First-principles data

Co2 Ni1 Pt5 (#139) | vdW-DF-cx (remark: doubtful: it includes the strain energy of another functional's geometry) | enthalpy of mixing ΔH_mix from the Pm3̄m end members Ni₃Co and Pt₃Co: -12.27 meV per atom